Computed values

1. O interstitial near the polar-face interfaces of SiO2 on 4H-SiC, model 3, d = 2.8 Å into a-SiO2, interface 1 (4H-SiC Si face, (0001)), 2Si bonded at charge 0, 2Si bonded at charge -2: hybrid DFT (HSE06) (remark: one site in one model) total spin moment in charge state -1 1 Bohr magnetons, nearest-neighbour distance of the O atom (O–Si), q = -1 1.584 Å, IAO atomic charge of O for the defect in charge state -1 -0.90 e, Hirshfeld spin moment of the O atom carrying the most spin, charge state -1 0.87 Bohr magnetons
2. the aqueous cleavage of the Si-O bond of Si(CH3)3-OH (a cluster model of a low-k organosilicate) by OH⁻, 3 further explicit waters, etchant at 1 mol/L, associative path: PBE0-D3(BJ)/SMD//B3LYP-D4 (remark: this method missed its lab check) reactant-complex free energy at 25 °C, referenced to the free reactants 5.4 kJ mol⁻¹, G(TS1) − G(separated reactants) for Si–O formation at 25 °C 80.2 kJ mol⁻¹, ΔG(separated reactants → intermediate adduct) at 25 °C 69.6 kJ mol⁻¹, Gibbs energy at 25 °C of the second transition state, where the silicon–oxygen bond breaks, referenced to infinitely separated reactants 82.4 kJ mol⁻¹, Gibbs free energy of the product complex relative to the separated reactants at 25 °C 6.2 kJ mol⁻¹
3. amorphous In-Ga mixed oxide with a molar In-to-Ga ratio of 1:5, O atom (bonded to 1 In and 2 Ga; 3.62 Å from the defect) at an O vacancy holding two H (charge 0; as two H on metals; the missing O was bonded to 3 Ga; nearest metals Ga at 1.9 Å, Ga at 1.9 Å, Ga at 2.1 Å, Ga at 3.1 Å and Ga at 3.6 Å): HSE06 on r2SCAN geometries (remark: such values missed their lab check; a learned potential made the glass) ¹⁷O quadrupolar coupling constant C_Q 6.49 MHz
4. N impurity in the (111) Σ7 twist grain boundary of FCC Cu, area per solute atom of 1.16 nm²: DFT-PBEsol (remark: only its sign in r2SCAN was checked against measurements) effect of solute on work of separation, per solute atom, Rice-Wang (positive = cohesion-enhancing, negative = embrittling), ground-state solute site on either fracture surface -0.06 eV
5. Ni2Si (Pnma), vanadium diffusion by exchange with a vacancy, at a Ni lattice site with a paired Ni vacancy, cell axes ordered b < a < c: optB86b-vdW on r2SCAN geometries transition-state vanadium magnetic moment 0 Bohr magnetons
6. clean Al(111), adsorbed product of the step Cu(acac)2 → Cu(acac)* + acac*, surface coverage 0.91 nm⁻²: r2SCAN on r2SCAN+rVV10 geometries (remark: the product may have lower forms) work function of the adsorbate-covered surface 2.79 eV
7. the reaction Rh(EtCp)(cod)* → Rh(cod)* + (EtCp)* on Rh(111) precovered with 5.7 CO per nm², 1.57 nm² cell, cod: 1,5-cyclooctadiene: harmonic transition-state theory on rev-vdW-DF2 (remark: this method missed its lab check on clean surfaces' barriers; any barrier to entering the layer is left out; the saddle is mainly another motion than the bond's breaking; may be too fast, as any rise to the separated fragments isn't counted) decadic logarithm of the reactive sticking coefficient at 300 °C in the absence of blocking by the layer 0.0
8. Si3≡C• dangling bond near the Al2O3/4H-SiC(0001) interface, 0.9 Å into the 4H-SiC from interface 2, the C face, (000-1), of 4H-SiC against Al2O3, total charge 0, reaction: C-H + H′2 → C-H′ + HH′: hybrid DFT (HSE06) (remark: one path at one site in one model; more than one step, with one saddle converged; this method missed its lab check) transition-state energy ETS referenced to the isolated neutral passivated dangling bond and H2(g) 2.04 eV
9. bare hexagonal La2O3(0001) surface, Cl atom (bonded to 2 La of the surface) of reacted Si2Cl6 (split into Cl4Si2 (on La and O) and 2 × Cl (on La)), surface coverage 0.83 nm⁻²: r2SCAN ΔSCF on r2SCAN+rVV10 geometries (remark: not checked against measurements; other products may be lower; a little less sure, as it converged slowly) Cl 2p3/2 binding energy shift relative to Cl bonded to Si in gas-phase Si2Cl6 -4.30 eV, final-state component ΔE_final of the Cl 2p3/2 shift from Cl bonded to Si in Si2Cl6 gas -1.34 eV
10. amorphous Ga-Zn mixed oxide with a molar Ga-to-Zn ratio of 2:1, Zn atom (bonded to 4 O; 3.36 Å from the defect) at interstitial H (charge -1; as H on metal; nearest metals Zn at 1.6 Å, Ga at 1.9 Å, Ga at 2.9 Å, Ga at 2.9 Å and Ga at 3.0 Å): DFT (r2SCAN) (remark: not checked against measurements; a learned potential made the glass; usually not the lowest form at this charge; without the cell's charged background, about 0.2 eV higher per unit of positive charge; with the core hole its sign may differ) initial-state Zn 1s core-level shift (CLS) from the mean Zn binding energy in the defect-free film -0.14 eV, Zn 1s binding energy shift without final-state effects, relative to the same atom in the absence of the defect -0.14 eV
11. Ti2N (P42/mnm), Cr on Ti's site, rich limits set by the pure elements or spontaneous vacancies, ignoring other compounds: optB86b-vdW on r2SCAN geometries (remark: not checked against measurements) heat of solution of bulk chromium at the Ti-rich limit 1.54 eV, heat of solution of bulk chromium at the N-rich limit -0.64 eV
12. gaseous GaMe2(NH2), name: amidodimethylgallium: binary-encounter-Bethe (BEB) theory on G0W0 levels//ωB97X-D3(BJ) (remark: not checked against measurements) total electron ionization cross section at 70 eV 12.5 Å², total electron ionization cross section at 100 eV 12.2 Å², total electron ionization cross section at 200 eV 9.92 Å², total electron ionization cross section at 500 eV 6.07 Å², total electron ionization cross section at 1000 eV 3.79 Å²
13. elementary step CH3C(O)O* + O* → CH2C(O)O* + OH* on Ir(100): optB88-vdW//rev-vdW-DF2 (remark: the same calculation in rev-vdW-DF2 missed its lab check; the barrier may be too low, as DFT didn't follow the whole path; a lower minimum lies just before the saddle) transition-state energy relative to the separately adsorbed reactants 1.24 eV
14. adsorbed Ti(CH3)Cl splitting into adsorbed TiCl and adsorbed CH3 on the Al-terminated (110) facet of Al3Ti, precovered with 5.7 Al(CH3) nm⁻², surface cell area 1.4 nm²: harmonic transition-state theory on RPBE//rev-vdW-DF2 (remark: the layer rearranges into a lower form than its reference; the layer has a lower arrangement that the search missed; the saddle has no imaginary mode on a rigid slab; the search may have missed a lower arrangement of the layer) log10 kb (s⁻¹ per site, unit coverages) at 300 °C 6.0
15. Si(001) with an overlayer of Si4O5N2, Si atom (bonded to 1 H at 1.60 Å and 3 Si at 2.34 to 2.35 Å; bonded to the added H; 8.8 Å into the Si from the other interface) at interstitial H (charge +1; 8.0 Å into the Si from the interface) in a stack: hybrid DFT (HSE06) (remark: one small model of the interface) IAO-derived net atomic charge q(Si) in the ground state 0.22 e
16. monoclinic HfO2 (P21/c), C on O's site next to Sc on Hf's site, charge +1, spin 1, on the O site with 3 Hf at a mean 2.08 Å, about C1 symmetry, nucleus: Sc with 6 O at 2.06 to 2.19 Å and 1 C at 2.31 Å, part of the defect, 2.31 Å from the atom with the most spin: hybrid DFT (HSE06) (remark: transition-metal guests' couplings missed their lab check; the ground state is unsure) weakest principal component of the scandium-45 hyperfine interaction 0.59 MHz, intermediate-magnitude principal value of the ⁴⁵Sc hyperfine tensor -3.39 MHz, largest-magnitude principal ⁴⁵Sc HFCC 20.9 MHz, core-polarisation contribution to A_iso(⁴⁵Sc) -6.50 MHz
17. 4H-SiC (P63mc), P on Si's site next to a vacancy of Si, on the hexagonal site of Si and the quasi-cubic site of Si, net spin 2 μB at charge -1 and 1 μB at charge -2: DD-r2SCAN (remark: such barriers missed their lab check, and real ones can be far lower) activation barrier for capture of an electron at charge -1, Marcus model 0.30 eV
18. BPSG oxide with atomic ratios B/Si = 3/14 and P/Si = 2/14 (simulation cell Si28B6P4O75), reaction P-O + CH3OH → P-OCH3 + H-O of one molecule with one P-O bond, one reaction site chosen for a low transition state: 1.56 Å bond, attacked P 4-fold coordinated by O, leaving O linked to 1 P and 1 Si at 147° from the bond: r2SCAN+rVV10 (remark: not checked against measurements; the glass is a bond-switching model) encounter complex energy relative to the infinitely separated molecule and glass -0.65 eV
19. gaseous Mg(allyl)2, name: bis(allyl)magnesium: G0W0@ωB97X-D3(BJ)//ωB97X-D3(BJ) (remark: not checked against measurements) electron binding energy of occupied level 2, numbered downward from the highest with degenerate levels taken together 11.3 eV, electron binding energy of occupied level 3, numbered downward from the highest with degenerate levels taken together 12.3 eV, electron binding energy of occupied level 4, numbered downward from the highest with degenerate levels taken together 13.0 eV, electron binding energy of occupied level 5, numbered downward from the highest with degenerate levels taken together 13.3 eV, electron binding energy of occupied level 6, numbered downward from the highest with degenerate levels taken together 14.6 eV, electron binding energy of occupied level 7, numbered downward from the highest with degenerate levels taken together 16.1 eV
20. solution-phase equilibrium [Mg(HSO4)(H2O)5]⁺ ⇄ [Mg(SO4)(H2O)5] + H⁺ (solvent: water), ligand, in any protonation state: sulfate: ωB97M-V/SMD//B3LYP-D4 with 12 explicit outer waters (remark: this method missed its lab check; the method's mean absolute error on like measurements is 1.6 log units) acid dissociation constant (pKa) at 25 °C 0.0, standard free energy of reaction (ΔG°_r, 25 °C) 0.1 kJ mol⁻¹
21. ferroelectric SrBi2Ta2O9, Gd_{Sr}: DD-RSH-CAM + a hydrogenic model with r2SCAN's band mass (remark: this method missed its lab check; 4f levels left out) (+/0) charge transition level above the VBM 4.43 eV, donor ionization energy (+/0) 0.00 eV
22. clean W(110), reaction AlMe* → Al* + Me* (further dissociation; following AlMe3 → AlMe2* + Me* and then AlMe2* → AlMe* + Me*; the grafted Al is bonded to four W of the surface), 1.13 nm² surface cell: r2SCAN+rVV10 E_ZPE(TS) − E_ZPE(initial state) -0.04 eV, ΔE_ZPE of the reaction -0.02 eV
23. RuAl(110) with 4.0 F per square nanometre adsorbed on its terrace, etch step *RuF3 + *F → RuF4(g) (the Ru is an adatom, and takes F from the terrace), 1.00 nm² surface cell: rev-vdW-DF2//r2SCAN+rVV10 (remark: not checked against measurements; its electronic state is in doubt; r2SCAN+rVV10's magnetism here may be an artefact; the open-shell product is less sure) effective activation energy Ea,eff (largest uphill climb from any state to a later one, desorption included) 5.66 eV
24. zinc-blende BP (F-43m), Cu on B's site, charge -2: DFT-PBEsol (remark: from a small supercell, whose images affect the defect strongly) direction-independent on-site spring constant k of copper 16.1 eV/Å²